Calculated properties

Crystal	Symmetry	System	Theory	Result
Ca2PbSnO6(0 1 0)	P2_1/c	8.7 Å film	HSE06 hybrid DFT	computed minimum direct band gap 2.383 eV
Pd4Cu	I4/mmm	point defect Zn(Cu), 1 in 5	HSE06 hybrid DFT	energy of substitution -1.4 eV